Mg2NbRh4In in P4/mmm, neutral In-on-Nb antisite, 32-atom cell
functional: r2SCAN meta-GGA
average nearest-neighbor outward relaxation at the defect site: 0.068 Å
max. displacement of host atoms: 0.072 Å